Computed values

- Mg3MnN3 (space group P-3), neutral H interstitial, 42-atom cell, from the pure elements: DFT-PBEsol defect formation energy 0.4 eV
- NaAg$_{2}$BiBr$_{6}$ (space group R3), substitutional Zn on the Na site, 1/4 substitution: DFT-r2SCAN lattice parameter a 7.205 Å, lattice parameter c 19.86 Å, mean dopant-site bond length (CN = 6) 2.740 Å, relative change in mean atomic volume -1.405 %
- FePd$_{2}$Au(110) surface (space group P4/mmm), 3.9 Å thick film: BLYP magnetic moment 1.0 Bohr magnetons per atom
- BaPtIn$_{3}$(100) surface (space group I4mm), 7.1 Å thick film: DFT-r2SCAN calculated E$_{gap}$ 0.0 eV
- 2H-WSe2 (space group P63/mmc), Cu substituting for W, 1 in 8: rev-vdW-DF2 calculated occupied-unoccupied gap 0.000 eV
- CsZnBr3 (space group C2/m): DFT (LDA) (remark: doubtful: it relaxed to a cell whose proportions differ from the given one's by over 8%) electron effective mass m* 0.31 m_0
- Ti3In (space group Pmmn), (001) surface, 10.5 Å film: DFT-PBEsol work function Φ 4.1 eV
- Zr$_{6}$Al$_{2}$P (space group P-62m): N12 E$_{f}$ -0.7 eV/atom
- Cu3AlS4 (space group I-42m), neutral Al-on-Cu antisite (site 1 of 2), 40-atom cell, from the pure elements: DFT-r2SCAN defect formation energy -2.7 eV
- Pb$_{4}$GeTe$_{5}$(100) surface (space group I4), 15.0 Å thick film: DFT-PBEsol surface energy per unit area 0.3 J/m²
- Pb$_{2}$Sn$_{4}$S$_{3}$Se$_{3}$(110) surface (space group P2/m), 7.2 Å thick film: DFT-r2SCAN avg. NN distance r$_{NN}$ 2.688 Å, distance between the top and bottom atomic planes of the slab 6.455 Å, shortest interatomic distance 2.586 Å
- MgScCu$_{2}$(110) surface (space group Fm-3m), 4.5 Å thick film: DFT-r2SCAN avg. NN distance r$_{NN}$ 2.584 Å, distance between the top and bottom atomic planes of the slab 2.533 Å, shortest interatomic distance 2.577 Å
- WPtCu (space group P4/nmm): r2SCAN+rVV10 calculated E$_{gap}$ 0.0 eV
- Cr$_{5}$Ir (space group P4/mmm): DFT-r2SCAN (remark: doubtful) calculated E$_{gap}$ 0.0 eV
- SrH4O2Cl2 (space group C2/c), S substituting for Cl, 1 in 8: r2SCAN+D3(BJ) (remark: doubtful) calculated occupied-unoccupied gap 1.161 eV
- MnFe2B (space group I-4): PET-OMat-S (machine-learned potential) E$_{f}$ -0.2 eV/atom
- Nb8RhCo2Sb4 (space group I-42m): OFR2 DOS near E$_{F}$ (about ±0.4 eV) 0.782 states/eV per atom
- güggenite (MgCu$_{2}$O$_{3}$), substitutional P on the Mg site, 12.5% P substitution: DFT-PBEsol DOS near E$_{F}$ (about ±0.4 eV) 0.434 states/eV per atom
- AcCN$_{2}$F (space group P2$_{1}$/m), substitutional Sb on the C site, 1/6 substitution: DFT (LDA) net spin magnetic moment per cell 1 μ_B, maximum local spin moment 0.240 μ_B
- La$_{3}$Y$_{5}$Bi$_{4}$As$_{2}$Te$_{2}$ (space group Cm): DFT-PBEsol E$_{f}$ -1.2 eV/atom
- Sr$_{2}$CoTcO$_{6}$ (space group I4/m): DFT-PBEsol (remark: not the ground state) magnetic moment 0.2 Bohr magnetons per atom
- Re$_{2}$S$_{3}$Te (space group P-1): HSE06+D3(BJ) calculated widest DOS gap near the Fermi level E$_{F}$ 1.498 eV, calculated occupied-unoccupied gap 1.498 eV
- TaRhAl2 (space group P4/mmm), (110) surface, 8.3 Å film: HSEsol (remark: doubtful: it includes the strain energy of another functional's geometry) surface energy per unit area 2.3 J/m²
- Ta5Nb3C4 (space group Cm): MACE-MPA-0 (machine-learned potential) E$_{f}$ -0.6 eV/atom